Simulation summary

Compound  Space group  Case  Method  Result
Rb$_4$Re$_2$O$_9$  C2  -  DFT (r2SCAN)  shear modulus G 14 GPa; Young's modulus of elasticity 35 GPa
ZnBeS2  I-42d  -  hybrid DFT (HSE06)  calculated lowest direct bandgap 4.14 eV; ρ$_{calc}$ 3.41 g/cm3; signed distance to the hull of all other phases (positive above) 18 meV per atom
CaPd3O6  Cmmm  temperature: 300  DFT (r2SCAN)  c-axis phonon thermal conductivity κ$_{ph}$ at room temperature (Boltzmann transport equation, r²SCAN meta-GGA) 44.23 W m-1 K-1
CdHfF6  Fm-3m  -  HSE06 with spin-orbit coupling where it matters, at 300 K  m*$_{DOS}$,e (HSE06) 0.62 m_0